Computed values

Crystal; Space group; Case; Method; Remark; Result
Co3Ru; P63/mmc; iridium-on-ruthenium substitution, site fraction 1/6; DFT-r2SCAN; -; "electronic DOS in a window of about ±0.4 eV centered on the Fermi energy 1.063 states/eV per atom; spin polarization near the Fermi level -15.51 %; total spin magnetic moment of the cell 33.99 μ_B; largest local magnetic moment (spin contribution) 1.765 μ_B"
W2MoS3Se3; Cm; 2D form, 2L; optB86b-vdW; doubtful; ionisation energy 5.5 eV
AlB2-type YB2; P6/mmm; neutral O interstitial, 24-atom cell, Y-rich; DFT-PBEsol; doubtful: it includes the strain energy of another functional's geometry; E_f -2.4 eV
Ag2LiCl2Br (11-20); P3m1; 7.7 Å thick film; PBE+D3; -; ionisation energy 6.2 eV